Computed values

[DFT-PBEsol] NbAl2Ir (space group P4/mmm): K0 = 192 GPa